Computed values

tetragonal Ba-Pd-Ga compound Ba2PdGa7(113) surface [No. 115]
functional: r2SCAN
surface energy: 0.80 J m-2

rhombohedral ordered YMg1.5Zn1.5(01-12) surface [No. 160]
functional: r2SCAN
surface energy: 1.24 J m-2

tetragonal Ag-Zn compound Ag6Zn7(112) surface [No. 139]
functional: PBEsol
surface energy: 1.07 J m-2

hexagonal Ca-Cu-Al compound CaCu2Al3(20-21) surface [No. 191]
functional: r2SCAN
surface energy: 1.28 J m-2

hexagonal Hf-Re-Pb compound Hf6RePb2(11-20) surface [No. 189]
functional: r2SCAN+rVV10
surface energy: 1.74 J m-2

orthorhombic CuAlSeS(110) surface [No. 24]
functional: r2SCAN
surface energy: 0.54 J m-2

Pd25Ge9 [P-3], (01-11) surface
functional: r2SCAN+rVV10
surface energy: 1.79 J m-2

C40 TaSi2(10-10) surface [No. 181]
functional: r2SCAN
surface energy: 2.40 J m-2

rhombohedral Sb16Te3(0001) surface [No. 166]
functional: r2SCAN+rVV10
surface energy: 0.22 J m-2

PuNi3-type YIr3(0001) surface
functional: r2SCAN
surface energy: 2.18 J m-2

Fe11Co5 [P4/mmm], (101) surface
functional: r2SCAN
surface energy: 2.68 J m-2

orthorhombic cesium zinc sulfide (Cs2Zn3S4) [No. 72], (001) face
functional: r2SCAN
remark: may be polar
surface energy: 1.06 J m-2

orthorhombic tantalum vanadium boride (TaVB3) [No. 63], (111) face
functional: r2SCAN
surface energy: 2.66 J m-2

rhombohedral Y6PoO12(21-31) surface [No. 148]
functional: r2SCAN+rVV10
surface energy: 1.35 J m-2

Ag2HgSiS4 [Pmn21], (120) surface
functional: r2SCAN+rVV10
remark: perhaps lowered by a distortion
surface energy: 0.34 J m-2

AuCu3-type YSn3 [Pm-3m], (111) surface
functional: r2SCAN
surface energy: 0.44 J m-2